{"formula": "tetragonal Ir2VLuSb2", "sg": "I-42d, No. 122", "xc": "HSE06", "calculated E_g [eV]": 1.50}
{"formula": "monoclinic MoB2O6", "sg": "C2, No. 5", "xc": "HSE06", "enthalpy of formation [eV per atom]": -2.16}
{"formula": "Si2AsP", "sg": "R3m", "xc": "rev-vdW-DF2", "density ρ [g cm⁻³]": 3.09, "energy above the lowest-energy combination of other phases [meV/atom]": 25}
{"formula": "La4LuBiV6O24", "sg": "I-4m2", "xc": "r2SCAN", "mean atomic volume [A^3/atom]": 14.7}
{"formula": "fluorite-type CoSi2", "case": "spin-orbit: if heavy", "xc": "isotropic Eliashberg theory in r²SCAN", "isotropic Eliashberg T_c [K]": 0.4, "measured": "superconducting temperature 1.4 K (CaF2 type, solid rods, approximate value)"}
{"formula": "monoclinic TiZr3N4", "sg": "C2/m, No. 12", "xc": "anisotropic Eliashberg theory in r²SCAN", "T_c (anisotropic Eliashberg, r2SCAN, any SOC correction included) [K]": 13.0}
{"formula": "monoclinic Ga2CuF7", "sg": "C2/c, No. 15", "xc": "r²SCAN+D4", "calculated E_g [eV]": 1.37}
{"formula": "Mg2SnO4", "sg": "Pbam", "case": "temperature: 300", "xc": "Boltzmann equation in the hybrid HSE06", "orientation-averaged phonon thermal conductivity at 300 K calculated with the HSE06 hybrid functional [W m⁻¹ K⁻¹]": 9.61, "lattice thermal conductivity along the least conductive direction at 300 K (BTE, HSE06) [W m⁻¹ K⁻¹]": 8.28, "ratio of maximum to minimum directional lattice thermal conductivity at 300 K from the Boltzmann transport equation with HSE06": 1.46, "mean fractional phonon linewidth ⟨Γ/ω⟩ at T = 300 K from HSE06 [%]": 2.1, "wave-like tunneling fraction of κ_L at 300 K from the Boltzmann transport equation with HSE06 [%]": 4.89}
{"formula": "orthorhombic In3Zn2CdLi3As3P3", "sg": "Pmm2, No. 25", "xc": "r2SCAN", "mean atomic volume [A^3/atom]": 21.2}
{"formula": "B2 MnNi", "sg": "Pm-3m", "case": "(210) surface", "xc": "r2SCAN", "surface formation energy [J m-2]": 2.21}
{"formula": "trigonal Mg2CaSi4As6", "sg": "P312, No. 149", "xc": "PBEsol", "enthalpy of formation [eV per atom]": -0.30}
{"formula": "NiAs-type VTe", "sg": "P6_3/mmc, No. 194", "xc": "r2SCAN", "elastic shear modulus [GPa]": 44, "modulus of elasticity [GPa]": 107}
{"formula": "WC-type ZrTe (10-10)", "xc": "r2SCAN", "surface formation energy [J m-2]": 1.29}
{"formula": "rhombohedral YIrB2O6", "sg": "R-3, No. 148", "xc": "HSE06", "enthalpy of formation [eV per atom]": -2.38}
{"formula": "HfOS", "sg": "P213", "xc": "r²SCAN+rVV10", "magnetization M [Bohr magnetons per atom]": 0.00}
{"formula": "rhombohedral Pb2SeS (10-14)", "sg": "R-3m, No. 166", "xc": "r²SCAN+rVV10", "ionization energy [eV]": 4.52}
{"formula": "HfNb6Mo5", "sg": "P3m1", "xc": "PBEsol with the coupling to phonons", "electronic heat capacity coefficient γ_el [mJ/(mol K²)]": 36.15}
{"formula": "cubic CdTe2", "sg": "Pa-3, No. 205", "case": "temperature: 900, bands: hse06, carriers: electrons, doping: 19", "xc": "perturbation theory (r²SCAN)", "ε_∞ used in AMSET": 12.6}
{"formula": "tetragonal GaCuO2", "sg": "I-4m2, No. 119", "xc": "r²SCAN+U", "density ρ [g cm⁻³]": 5.07, "energy above the lowest-energy combination of other phases [meV/atom]": 126, "measured": "GaCuO2 (R-3m): density 6.034 g/cm³ (X-ray)"}
{"formula": "orthorhombic Ba5O3Se2", "sg": "Immm, No. 71", "xc": "r²SCAN+rVV10", "magnetization M [Bohr magnetons per atom]": 0.00}
{"formula": "cubic In2PdRh", "sg": "Fm-3m, No. 225", "xc": "r²SCAN+rVV10", "elastic shear modulus [GPa]": 35, "modulus of elasticity [GPa]": 97}
{"formula": "cubic Ta7AlN8", "sg": "Fm-3m, No. 225", "xc": "r²SCAN, with independent particles", "imaginary refractive index k of the film at 193 nm": 1.16, "film n at 193 nm": 2.30, "thickness for OD 3 at 193 nm [nm]": 90}
{"formula": "monoclinic Al2K8O7", "sg": "P2_1/c, No. 14", "xc": "r2SCAN", "mean atomic volume [A^3/atom]": 17.6}
{"formula": "rhombohedral Sr11O8", "sg": "R-3m, No. 166", "xc": "r²SCAN+rVV10", "calculated E_g [eV]": 0.00}